Within HSE06 + spin-orbit coupling, InₓGa₁₋ₓAs (x = 0.875)/AlAs₁₋ₓSbₓ (x = 0.1875), coherently strained to (001)-oriented In₀.₆₂₅Al₀.₃₇₅As is found to have a conduction band offset Ec(AlAs₀.₈₁₂₅Sb₀.₁₈₇₅) − Ec(In₀.₈₇₅Ga₀.₁₂₅As) of 0.816 eV, a valence band offset Ev(In₀.₈₇₅Ga₀.₁₂₅As) − Ev(AlAs₀.₈₁₂₅Sb₀.₁₈₇₅) of 0.254 eV, a theoretical Eg(In₀.₈₇₅Ga₀.₁₂₅As) of 0.362 eV and a theoretical Eg(AlAs₀.₈₁₂₅Sb₀.₁₈₇₅) of 1.43 eV.